First-principles data

gas-phase dissociative ionization e⁻ + AlH(SMe) → Al(SMe) + H⁺ + 2 e⁻ | CCSD(T)//ωB97X-D3(BJ) (remark: not checked against measurements) | thermodynamic threshold energy at 0 K 15.39 eV
gas-phase dissociative ionization e⁻ + InH2(NEt2) → InH2 + NEt2⁺ (rearranged) + 2 e⁻ | r2SCAN-D4//ωB97X-D3(BJ) (remark: not checked against measurements) | thermodynamic threshold energy at 0 K 7.67 eV
gas-phase ion-pair formation e⁻ + TaMe5 → TaMe4⁺ + CH3⁻ + e⁻ | PBE0-D3(BJ)//ωB97X-D3(BJ) (remark: not checked against measurements) | thermodynamic threshold energy at 0 K 7.98 eV
electron-induced heterolytic cleavage SiHF3 → SiF3⁺ + H⁻ in the gas phase | r2SCAN-D4//ωB97X-D3(BJ) (remark: not checked against measurements) | thermodynamic threshold energy at 0 K 12.61 eV
gas-phase ion-pair formation e⁻ + mmp → Me2CO⁺ + CH2OMe⁻ (rearranged) + e⁻, parent molecule: 1-methoxy-2-methyl-2-propoxyl radical | ωB97M-V//ωB97X-D3(BJ) (remark: not checked against measurements) | thermodynamic threshold energy at 0 K 7.74 eV
gas-phase dissociative ionization e⁻ + HfCl3(SMe) → HfCl2(SMe) + Cl⁺ + 2 e⁻ | CCSD(T)//ωB97X-D3(BJ) (remark: not checked against measurements) | thermodynamic threshold energy at 0 K 18.19 eV
gas-phase ion-pair formation e⁻ + ZrCl3(NEt2) → ZrCl2(NEt2)⁺ (rearranged) + Cl⁻ + e⁻ | ωB97M-V//ωB97X-D3(BJ) (remark: not checked against measurements) | thermodynamic threshold energy at 0 K 7.93 eV
gas-phase dissociative electron attachment e⁻ + AlCl(NEtMe) → Al(NEtMe) + Cl⁻ | r2SCAN-D4//ωB97X-D3(BJ) (remark: not checked against measurements) | thermodynamic threshold energy at 0 K 0.07 eV
electron-induced heterolytic cleavage MoH2 → MoH⁺ + H⁻ in the gas phase | B2GP-PLYP-D3(BJ)//ωB97X-D3(BJ) (remark: not checked against measurements) | thermodynamic threshold energy at 0 K 9.40 eV
electron-attachment-induced dissociation of gaseous GeCl3(O2CH) into Cl and isomerized GeCl2(O2CH)⁻ | ωB97M-V//ωB97X-D3(BJ) (remark: not checked against measurements) | thermodynamic threshold energy at 0 K -0.21 eV
gas-phase electron-impact dissociative ionization SnCl4(NH3) + e⁻ → NH3⁺ + SnCl4 + 2e⁻ | B2GP-PLYP-D3(BJ)//ωB97X-D3(BJ) (remark: not checked against measurements) | thermodynamic threshold energy at 0 K 10.66 eV
gas-phase DEA channel TiCl2(OH) + e⁻ → TiCl2 + OH⁻ | PBE0-D3(BJ)//ωB97X-D3(BJ) (remark: not checked against measurements) | thermodynamic threshold energy at 0 K 3.26 eV
gas-phase dissociative electron attachment e⁻ + TeHPh → TeH + Ph⁻ | PBE0-D3(BJ)//ωB97X-D3(BJ) (remark: not checked against measurements) | thermodynamic threshold energy at 0 K 1.72 eV
gas-phase dissociative ionization e⁻ + Ge(vinyl) → Ge⁺ + C2H3 + 2 e⁻ | CCSD(T)//ωB97X-D3(BJ) (remark: not checked against measurements) | thermodynamic threshold energy at 0 K 10.78 eV
gas-phase dissociative electron attachment e⁻ + TiCp(NH2)2 → Ti(NH2)2⁻ + Cp | r2SCAN-D4//ωB97X-D3(BJ) (remark: not checked against measurements) | thermodynamic threshold energy at 0 K 3.82 eV
formation of the loosely bound complex CH2ClCHCl⁻ and a free H atom by DEA to CH2ClCH2Cl in the gas phase, parent molecule: 1,2-dichloroethane | B2GP-PLYP-D3(BJ)//ωB97X-D3(BJ) (remark: not checked against measurements) | thermodynamic threshold energy at 0 K 0.95 eV
gas-phase electron–HfCl3(NH3) collision process yielding the HfCl2(NH3)⁺ fragment ion, a neutral Cl atom and 2 free electrons | r2SCAN-D4//ωB97X-D3(BJ) (remark: not checked against measurements) | thermodynamic threshold energy at 0 K 11.16 eV
SiFCl + I⁻ channel of DEA to gaseous SiFClI | B2GP-PLYP-D3(BJ)//ωB97X-D3(BJ) (remark: not checked against measurements) | thermodynamic threshold energy at 0 K -1.58 eV
gas-phase ion-pair formation e⁻ + SiH3CH2SiH2Me → SiH2Me⁻ + CH2SiH3⁺ (rearranged) + e⁻, parent molecule: 1,3-disilabutane | ωB97M-V//ωB97X-D3(BJ) (remark: not checked against measurements) | thermodynamic threshold energy at 0 K 9.53 eV
RhOI + I⁻ channel of DEA to gaseous RhOI2 | ωB97M-V//ωB97X-D3(BJ) (remark: not checked against measurements; unsure, as CCSD(T) disagrees) | thermodynamic threshold energy at 0 K -1.29 eV
gas-phase dissociative electron attachment e⁻ + NEtMe2 → CH3N(CH2)CH2CH3⁻ + H, parent molecule: ethyldimethylamine | PBE0-D3(BJ)//ωB97X-D3(BJ) (remark: not checked against measurements) | thermodynamic threshold energy at 0 K 4.18 eV
gas-phase DEA reaction CFI + e⁻ → CF⁻ + I | r2SCAN-D4//ωB97X-D3(BJ) (remark: not checked against measurements) | thermodynamic threshold energy at 0 K 1.40 eV
gas-phase dissociative ionization e⁻ + B(vinyl)Cl2 → B(vinyl)Cl⁺ + Cl + 2 e⁻ | PBE0-D3(BJ)//ωB97X-D3(BJ) (remark: not checked against measurements) | thermodynamic threshold energy at 0 K 11.88 eV
polar dissociation of an isolated Pt(CO)2(PH3) molecule to Pt(CO)(PH3)⁻ and CO⁺ by electron impact | CCSD(T)//ωB97X-D3(BJ) (remark: not checked against measurements) | thermodynamic threshold energy at 0 K 14.73 eV